Relaxed structures from a DFT study of HCO adsorbed on Ru(10-15) precovered with 8.9 O per nm²

They can include metastable forms and reference structures, such as a clean host or a free molecule. Learned potentials proposed many of the starting structures, and made any amorphous part.

A slab (CHO13Ru80), relaxed in rev-vdW-DF2 with the first 40 atoms held:
95
Lattice="12.5651 0 0 -1.1695 10.7792 0 0 0 22.5" pbc="T T F"
Ru 6.883 0.747 6
Ru 6.591 3.442 6
Ru 6.299 6.136 6
Ru 6.006 8.831 6
Ru 0.308 0.034 6.134
Ru 0.016 2.728 6.134
Ru -0.276 5.423 6.134
Ru -0.569 8.118 6.134
Ru 4.544 1.856 6.804
Ru 4.252 4.551 6.804
Ru 3.96 7.246 6.804
Ru 3.667 9.941 6.804
Ru 10.535 1.143 6.937
Ru 10.242 3.838 6.937
Ru 9.95 6.533 6.937
Ru 9.657 9.227 6.937
Ru 2.498 0.271 7.607
Ru 2.205 2.966 7.607
Ru 1.913 5.661 7.607
Ru 1.621 8.355 7.607
Ru 8.196 2.252 7.741
Ru 7.903 4.947 7.741
Ru 7.611 7.642 7.741
Ru 7.318 10.337 7.741
Ru 0.159 1.381 8.411
Ru -0.134 4.075 8.411
Ru -0.426 6.77 8.411
Ru -0.718 9.465 8.411
Ru 6.149 0.667 8.544
Ru 5.857 3.362 8.544
Ru 5.564 6.057 8.544
Ru 5.272 8.752 8.544
Ru 10.385 2.49 9.214
Ru 10.092 5.185 9.214
Ru 9.8 7.88 9.214
Ru 9.508 10.574 9.214
Ru 3.81 1.777 9.348
Ru 3.518 4.471 9.348
Ru 3.225 7.166 9.348
Ru 2.933 9.861 9.348
Ru 8.338 0.895 9.984
Ru 8.092 3.608 10.027
Ru 7.746 6.303 9.978
Ru 7.488 8.995 10.007
Ru 1.75 0.205 10.1
Ru 1.485 2.862 10.141
Ru 1.166 5.592 10.111
Ru 0.894 8.245 10.133
Ru 5.974 2.008 10.811
Ru 5.675 4.707 10.817
Ru 5.376 7.387 10.82
Ru 5.076 10.105 10.825
Ru 11.991 1.305 10.913
Ru 11.413 6.691 10.895
Ru 11.118 9.392 10.946
Ru 11.669 4.001 10.96
Ru 3.984 0.437 11.639
Ru 3.667 3.112 11.602
Ru 3.401 5.819 11.632
Ru 3.078 8.494 11.598
Ru 9.667 2.466 11.738
Ru 9.38 5.064 11.755
Ru 9.111 7.815 11.82
Ru 8.818 10.485 11.825
Ru 0.757 9.592 12.316
Ru 1.29 4.171 12.361
Ru 7.524 0.84 12.501
Ru 1.546 1.586 12.466
Ru 7.259 3.515 12.454
Ru 6.945 6.183 12.496
Ru 0.982 7.006 12.475
Ru 6.637 8.899 12.489
O 9.354 1.113 13.174
Ru 11.889 2.702 13.176
Ru 11.556 5.249 13.227
O 8.787 6.327 13.191
Ru 11.359 8.146 13.203
Ru 11.073 10.633 13.239
O 2.849 0.265 13.285
O 2.242 5.638 13.257
O 8.407 9.089 13.257
Ru 5.381 1.965 13.368
Ru 5.089 4.622 13.368
Ru 4.796 7.349 13.379
Ru 4.509 10.016 13.379
O 0.493 1.477 14.188
O -0.096 6.739 14.175
O 5.461 0.597 14.705
O 5.198 3.291 14.736
O 4.85 5.976 14.705
O 4.568 8.675 14.739
O 11.036 9.356 14.654
C 10.808 4.384 14.846
O 10.799 3.14 14.963
H 10.395 4.991 15.683

A slab (CHO13Ru80), relaxed in rev-vdW-DF2 with the first 40 atoms held:
95
Lattice="12.5651 0 0 -1.1695 10.7792 0 0 0 22.5" pbc="T T F"
Ru 6.883 0.747 6
Ru 6.591 3.442 6
Ru 6.299 6.136 6
Ru 6.006 8.831 6
Ru 0.308 0.034 6.134
Ru 0.016 2.728 6.134
Ru -0.276 5.423 6.134
Ru -0.569 8.118 6.134
Ru 4.544 1.856 6.804
Ru 4.252 4.551 6.804
Ru 3.96 7.246 6.804
Ru 3.667 9.941 6.804
Ru 10.535 1.143 6.937
Ru 10.242 3.838 6.937
Ru 9.95 6.533 6.937
Ru 9.657 9.227 6.937
Ru 2.498 0.271 7.607
Ru 2.205 2.966 7.607
Ru 1.913 5.661 7.607
Ru 1.621 8.355 7.607
Ru 8.196 2.252 7.741
Ru 7.903 4.947 7.741
Ru 7.611 7.642 7.741
Ru 7.318 10.337 7.741
Ru 0.159 1.381 8.411
Ru -0.134 4.075 8.411
Ru -0.426 6.77 8.411
Ru -0.718 9.465 8.411
Ru 6.149 0.667 8.544
Ru 5.857 3.362 8.544
Ru 5.564 6.057 8.544
Ru 5.272 8.752 8.544
Ru 10.385 2.49 9.214
Ru 10.092 5.185 9.214
Ru 9.8 7.88 9.214
Ru 9.508 10.574 9.214
Ru 3.81 1.777 9.348
Ru 3.518 4.471 9.348
Ru 3.225 7.166 9.348
Ru 2.933 9.861 9.348
Ru 8.352 0.9 10.001
Ru 8.063 3.597 10.006
Ru 7.75 6.298 9.997
Ru 7.47 8.998 10
Ru 1.781 0.201 10.128
Ru 1.48 2.881 10.107
Ru 1.166 5.588 10.099
Ru 0.91 8.264 10.146
Ru 5.971 2.008 10.806
Ru 5.671 4.709 10.814
Ru 5.385 7.397 10.813
Ru 5.093 10.094 10.806
Ru 11.985 1.305 10.936
Ru 11.387 6.693 10.909
Ru 11.099 9.397 10.931
Ru 11.695 4.001 10.961
Ru 3.932 0.424 11.603
Ru 3.661 3.087 11.589
Ru 3.409 5.818 11.623
Ru 3.064 8.525 11.607
Ru 9.681 2.42 11.821
Ru 9.384 5.101 11.825
Ru 9.116 7.81 11.831
Ru 8.833 10.498 11.841
Ru 1.327 4.189 12.337
Ru 0.813 9.614 12.349
Ru 1.659 1.591 12.35
Ru 1.054 6.936 12.434
Ru 7.508 0.81 12.502
Ru 7.195 3.502 12.499
Ru 6.917 6.205 12.509
Ru 6.636 8.903 12.496
O 9.334 1.017 13.23
Ru 11.981 2.685 13.156
O 8.99 3.699 13.23
Ru 11.618 5.26 13.214
O 8.739 6.401 13.229
Ru 11.377 8.066 13.164
O 8.451 9.098 13.245
Ru 11.134 10.714 13.18
O 2.303 5.616 13.278
Ru 5.315 1.925 13.362
Ru 5.068 4.607 13.369
Ru 4.773 7.372 13.371
Ru 4.439 10.027 13.361
O 0.693 1.467 14.086
O -0.036 6.776 14.132
O -0.138 9.505 14.099
O 5.307 0.573 14.711
O 5.055 3.261 14.719
O 4.841 5.981 14.685
O 4.498 8.681 14.729
C 11.171 4.396 14.944
O 11.175 3.153 15.071
H 10.921 5.008 15.839

A slab (CHO13Ru80), relaxed in rev-vdW-DF2 with the first 40 atoms held:
95
Lattice="12.5651 0 0 -1.1695 10.7792 0 0 0 22.5" pbc="T T F"
Ru 6.883 0.747 6
Ru 6.591 3.442 6
Ru 6.299 6.136 6
Ru 6.006 8.831 6
Ru 0.308 0.034 6.134
Ru 0.016 2.728 6.134
Ru -0.276 5.423 6.134
Ru -0.569 8.118 6.134
Ru 4.544 1.856 6.804
Ru 4.252 4.551 6.804
Ru 3.96 7.246 6.804
Ru 3.667 9.941 6.804
Ru 10.535 1.143 6.937
Ru 10.242 3.838 6.937
Ru 9.95 6.533 6.937
Ru 9.657 9.227 6.937
Ru 2.498 0.271 7.607
Ru 2.205 2.966 7.607
Ru 1.913 5.661 7.607
Ru 1.621 8.355 7.607
Ru 8.196 2.252 7.741
Ru 7.903 4.947 7.741
Ru 7.611 7.642 7.741
Ru 7.318 10.337 7.741
Ru 0.159 1.381 8.411
Ru -0.134 4.075 8.411
Ru -0.426 6.77 8.411
Ru -0.718 9.465 8.411
Ru 6.149 0.667 8.544
Ru 5.857 3.362 8.544
Ru 5.564 6.057 8.544
Ru 5.272 8.752 8.544
Ru 10.385 2.49 9.214
Ru 10.092 5.185 9.214
Ru 9.8 7.88 9.214
Ru 9.508 10.574 9.214
Ru 3.81 1.777 9.348
Ru 3.518 4.471 9.348
Ru 3.225 7.166 9.348
Ru 2.933 9.861 9.348
Ru 8.363 0.897 9.998
Ru 8.079 3.617 10.014
Ru 7.739 6.301 9.985
Ru 7.477 8.992 10.009
Ru 1.746 0.203 10.105
Ru 1.487 2.866 10.141
Ru 1.161 5.586 10.114
Ru 0.894 8.245 10.138
Ru 5.978 2.009 10.786
Ru 5.671 4.71 10.807
Ru 5.386 7.395 10.831
Ru 5.081 10.086 10.816
Ru 11.954 1.306 10.913
Ru 11.416 6.69 10.894
Ru 11.128 9.389 10.939
Ru 11.662 4.002 10.958
Ru 3.99 0.435 11.639
Ru 3.669 3.11 11.609
Ru 3.4 5.813 11.643
Ru 3.078 8.498 11.606
Ru 9.598 2.414 11.818
Ru 9.383 5.098 11.754
Ru 9.112 7.81 11.807
Ru 8.809 10.527 11.764
Ru 0.752 9.579 12.327
Ru 1.285 4.167 12.365
Ru 7.595 0.897 12.464
Ru 1.519 1.577 12.458
Ru 7.318 3.439 12.48
Ru 6.953 6.173 12.499
Ru 0.982 7.003 12.488
Ru 6.638 8.93 12.502
Ru 11.859 2.684 13.169
Ru 11.563 5.254 13.218
O 8.783 6.353 13.206
Ru 11.355 8.145 13.202
O 8.431 9.166 13.203
Ru 11.02 10.633 13.239
O 2.825 0.258 13.268
Ru 5.327 1.972 13.35
O 2.238 5.631 13.268
Ru 5.1 4.601 13.372
Ru 4.808 7.355 13.376
Ru 4.507 10.05 13.376
O 8.578 2.286 13.589
O 0.467 1.469 14.176
O -0.096 6.745 14.184
O 5.329 0.597 14.691
O 5.024 3.275 14.73
O 4.864 5.98 14.69
O 4.612 8.692 14.723
O 11.034 9.36 14.652
C 10.825 4.404 14.856
O 10.879 3.167 15.004
H 10.374 5.011 15.672

A slab (CHO13Ru80), relaxed in rev-vdW-DF2 with the first 40 atoms held:
95
Lattice="12.5651 0 0 -1.1695 10.7792 0 0 0 22.5" pbc="T T F"
Ru 6.883 0.747 6
Ru 6.591 3.442 6
Ru 6.299 6.136 6
Ru 6.006 8.831 6
Ru 0.308 0.034 6.134
Ru 0.016 2.728 6.134
Ru -0.276 5.423 6.134
Ru -0.569 8.118 6.134
Ru 4.544 1.856 6.804
Ru 4.252 4.551 6.804
Ru 3.96 7.246 6.804
Ru 3.667 9.941 6.804
Ru 10.535 1.143 6.937
Ru 10.242 3.838 6.937
Ru 9.95 6.533 6.937
Ru 9.657 9.227 6.937
Ru 2.498 0.271 7.607
Ru 2.205 2.966 7.607
Ru 1.913 5.661 7.607
Ru 1.621 8.355 7.607
Ru 8.196 2.252 7.741
Ru 7.903 4.947 7.741
Ru 7.611 7.642 7.741
Ru 7.318 10.337 7.741
Ru 0.159 1.381 8.411
Ru -0.134 4.075 8.411
Ru -0.426 6.77 8.411
Ru -0.718 9.465 8.411
Ru 6.149 0.667 8.544
Ru 5.857 3.362 8.544
Ru 5.564 6.057 8.544
Ru 5.272 8.752 8.544
Ru 10.385 2.49 9.214
Ru 10.092 5.185 9.214
Ru 9.8 7.88 9.214
Ru 9.508 10.574 9.214
Ru 3.81 1.777 9.348
Ru 3.518 4.471 9.348
Ru 3.225 7.166 9.348
Ru 2.933 9.861 9.348
Ru 8.367 0.895 10.004
Ru 8.08 3.614 10.013
Ru 7.739 6.303 9.986
Ru 7.465 8.99 9.991
Ru 1.757 0.195 10.117
Ru 1.485 2.878 10.132
Ru 1.167 5.587 10.11
Ru 0.908 8.268 10.19
Ru 5.977 2.008 10.789
Ru 5.679 4.712 10.802
Ru 5.391 7.399 10.831
Ru 5.087 10.084 10.811
Ru 11.957 1.295 10.936
Ru 11.658 4.003 10.946
Ru 11.402 6.688 10.893
Ru 11.114 9.389 10.922
Ru 3.997 0.43 11.629
Ru 3.67 3.115 11.607
Ru 3.41 5.812 11.64
Ru 3.083 8.509 11.624
Ru 9.597 2.412 11.818
Ru 9.379 5.094 11.751
Ru 9.11 7.811 11.81
Ru 8.805 10.511 11.77
Ru 1.564 1.617 12.433
Ru 1.288 4.178 12.357
Ru 7.599 0.895 12.467
Ru 7.315 3.436 12.48
Ru 6.952 6.174 12.499
Ru 1.031 6.933 12.461
Ru 6.662 8.934 12.494
Ru 0.744 9.576 12.451
Ru 11.876 2.68 13.151
Ru 11.549 5.238 13.207
O 8.78 6.352 13.207
Ru 11.333 8.053 13.154
O 8.473 9.167 13.232
Ru 11.024 10.708 13.192
O 2.875 0.334 13.252
Ru 5.332 1.969 13.349
O 2.277 5.609 13.283
Ru 5.104 4.599 13.369
Ru 4.814 7.365 13.376
Ru 4.522 10.045 13.377
O 8.577 2.288 13.589
O -0.092 6.739 14.136
O 0.5 1.472 14.152
O -0.328 9.485 14.189
O 5.353 0.595 14.693
O 5.03 3.275 14.73
O 4.878 5.981 14.684
O 4.639 8.694 14.733
C 10.857 4.376 14.854
O 10.886 3.137 14.992
H 10.448 4.984 15.693

A slab (O12Ru80), relaxed in rev-vdW-DF2 with the first 40 atoms held:
92
Lattice="12.5651 0 0 -1.1695 10.7792 0 0 0 22.5" pbc="T T F"
Ru 6.883 0.747 6
Ru 6.591 3.442 6
Ru 6.299 6.136 6
Ru 6.006 8.831 6
Ru 0.308 0.034 6.134
Ru 0.016 2.728 6.134
Ru -0.276 5.423 6.134
Ru -0.569 8.118 6.134
Ru 4.544 1.856 6.804
Ru 4.252 4.551 6.804
Ru 3.96 7.246 6.804
Ru 3.667 9.941 6.804
Ru 10.535 1.143 6.937
Ru 10.242 3.838 6.937
Ru 9.95 6.533 6.937
Ru 9.657 9.227 6.937
Ru 2.498 0.271 7.607
Ru 2.205 2.966 7.607
Ru 1.913 5.661 7.607
Ru 1.621 8.355 7.607
Ru 8.196 2.252 7.741
Ru 7.903 4.947 7.741
Ru 7.611 7.642 7.741
Ru 7.318 10.337 7.741
Ru 0.159 1.381 8.411
Ru -0.134 4.075 8.411
Ru -0.426 6.77 8.411
Ru -0.718 9.465 8.411
Ru 6.149 0.667 8.544
Ru 5.857 3.362 8.544
Ru 5.564 6.057 8.544
Ru 5.272 8.752 8.544
Ru 10.385 2.49 9.214
Ru 10.092 5.185 9.214
Ru 9.8 7.88 9.214
Ru 9.508 10.574 9.214
Ru 3.81 1.777 9.348
Ru 3.518 4.471 9.348
Ru 3.225 7.166 9.348
Ru 2.933 9.861 9.348
Ru 8.337 0.895 9.984
Ru 8.088 3.608 10.029
Ru 7.75 6.301 9.981
Ru 7.486 8.995 10.006
Ru 1.749 0.207 10.104
Ru 1.489 2.861 10.147
Ru 1.169 5.593 10.109
Ru 0.893 8.245 10.136
Ru 5.975 2.009 10.812
Ru 5.673 4.711 10.819
Ru 5.376 7.388 10.823
Ru 5.077 10.109 10.826
Ru 11.985 1.308 10.901
Ru 11.661 3.987 10.935
Ru 11.412 6.698 10.915
Ru 11.12 9.387 10.944
Ru 3.98 0.44 11.639
Ru 3.671 3.118 11.602
Ru 3.4 5.824 11.634
Ru 3.08 8.502 11.599
Ru 9.662 2.468 11.745
Ru 9.371 5.06 11.752
Ru 9.105 7.816 11.82
Ru 8.818 10.492 11.827
Ru 1.278 4.189 12.344
Ru 0.754 9.594 12.322
Ru 7.532 0.844 12.499
Ru 1.535 1.606 12.476
Ru 7.257 3.518 12.456
Ru 6.955 6.184 12.498
Ru 0.951 7.014 12.473
Ru 6.636 8.902 12.489
O 9.372 1.121 13.193
Ru 11.86 2.752 13.158
Ru 11.563 5.263 13.165
O 2.221 5.66 13.248
O 8.81 6.321 13.199
Ru 11.346 8.176 13.217
Ru 11.069 10.659 13.228
O 2.828 0.287 13.276
O 8.408 9.093 13.255
Ru 5.379 1.965 13.368
Ru 5.088 4.627 13.368
Ru 4.799 7.349 13.379
Ru 4.509 10.021 13.378
O 0.43 1.55 14.185
O -0.167 6.681 14.175
O 5.443 0.596 14.705
O 5.183 3.291 14.731
O 4.837 5.977 14.704
O 4.553 8.676 14.735
O 11.063 9.392 14.661
